Calculated properties

* O_C–H complex near the interface between SiO2 and the polar faces of 4H-SiC, 4.2 Å into the 4H-SiC from its (0001) silicon-face interface with SiO2 (interface 1): HSE06 hybrid DFT (remark: one site in one model; not checked against measurements) binding energy (positive if bound) relative to interstitial H 7.0 Å into the 4H-SiC, Fermi level at the VBM of 4H-SiC -0.75 eV, E_bind(H) w.r.t. H_i 7.0 Å into 4H-SiC, positive if bound, EF = E_midgap of 4H-SiC 2.05 eV, binding energy (positive if bound) relative to interstitial H 7.0 Å into the 4H-SiC, Fermi level at the CBM of 4H-SiC 0.81 eV